DFT results

compound; case; functional; remark; result
amorphous In-Ga-Zn oxide (In:Ga:Zn = 1:1:2); defect-free; r2SCAN ΔSCF; "such values missed their lab check; a learned potential made the glass"; "highest value over 8 quenched samples of the change in the mean O 1s less In 3d binding-energy difference relative to crystalline In2O3 0.22 eV; 1σ spread of the change in the mean binding energy difference (O 1s − In 3d) across 8 quenched samples 0.04 eV; change in the mean O 1s − Zn 2p binding-energy difference relative to crystalline ZnO, mean over 8 quenched samples -0.37 eV; Δ⟨BE(O 1s) − BE(Zn 2p)⟩ vs crystalline ZnO, min over 8 quenched samples -0.50 eV; highest value over 8 quenched samples of the change in the mean O 1s less Zn 2p binding-energy difference relative to crystalline ZnO -0.32 eV; 1σ spread of the change in the mean binding energy difference (O 1s − Zn 2p) across 8 quenched samples 0.06 eV"
zircon-type HfSiO4; Pt_{i}; DD-RSH-CAM; -; "shortest Pt–O bond length, q = +4 1.95 Å; shortest Pt–O bond length, q = +3 1.96 Å; shortest Pt–O bond length, q = +2 1.96 Å; shortest Pt–O bond length, q = +1 2.00 Å; shortest Pt–O bond length, q = 0 1.99 Å; shortest Pt–Si bond length, q = -2 2.20 Å"
Pd in place of one Si atom in the top plane of the Ni/Si-terminated NiSi(010) surface; axes b < a < c; RPBE on rescaled rev-vdW-DF2 geometries; the same calculation in rev-vdW-DF2 missed its lab check on pure metals; "formation energy of substitutional Pd on the Si site (referenced to the elemental solids) 0.23 eV; impurity segregation energy, E(this site) − E(same site type 5.0 Å deep) -1.13 eV"
a-InGaZnO4; reaction Zn-O + NH3 → Zn-NH2 + H-O of one molecule with one Zn-O bond, at one 1.97 Å bond picked as typical, with the attacked Zn bonded to 5 O, and the leaving O to 1 Ga, 1 Zn and 1 In at angles of 99° and 126° to the bond, in the product; r2SCAN+rVV10; "a learned potential made the glass; other bonds change too; the attacked bond doesn't fully break"; "net Bader charge of the zinc atom under attack 1.33 e; Bader charge on the leaving O atom -1.29 e; net Bader charge on the reacting molecule's N -1.38 e; net atomic charge of the transferred H from Bader analysis 0.61 e"